First-principles data

| Formula | Symmetry | System | Method | Remark | Substitutional energy [eV] |
|---|---|---|---|---|---|
| diamond cubic Si | Fd-3m, #227 | substitutional oxygen, 1/54 substitution | SevenNet-l3i5 (machine-learned potential) | - | -0.02 |
| SnZrSe4 | - | indium-on-tin substitution in a sheet, 1/6 substitution | DFT-PBE | doubtful: it includes the strain energy of another functional's geometry | 0.05 |
| YAlN2 | R-3m | Hg substituting for Y, 1 in 7 | DFT-PBEsol | - | 6.04 |
| Ga5BP6 | P3m1, #156 | carbon-on-phosphorus substitution (site 3 of 6), 1/18 substitution | MS2 | doubtful: it includes the strain energy of another functional's geometry | 2.48 |
| Ge3Si3N8 | P-6, #174 | boron-on-silicon substitution, 1/6 substitution | MACE-MPA-0 (machine-learned potential) | - | 2.17 |
| kyanite (Al2SiO5) | - | germanium-on-silicon substitution (site 2 of 2), 1/4 substitution | DFT-PBE | doubtful: it includes the strain energy of another functional's geometry | 3.27 |
| SnCu2Ag | P-6m2, #187 | germanium-on-tin substitution, 1/8 substitution | DFT-r2SCAN | - | 0.26 |
| VTi3Si8 | C222, #21 | tantalum-on-titanium substitution (site 2 of 2), 1/6 substitution | DFT-PBEsol | - | 0.30 |
| B2 CoFe | Pm-3m | Cu substituting for Co, 1 in 16 | MACE-MPA-0 (machine-learned potential) | - | 0.99 |
| AgCsF3 | I4/mcm, #140 | rubidium-on-cesium substitution, 1/6 substitution | BLYP | doubtful: it includes the strain energy of another functional's geometry | 0.11 |
| RuIr | R-3m, #166 | platinum-on-ruthenium substitution, 1/16 substitution | DFT-PBEsol | - | -0.05 |
| SnPb2Se2Te | C2/m, #12 | gallium-on-tin substitution, 1/5 substitution | PET-MAD-S 1.6 (machine-learned potential) | - | 0.15 |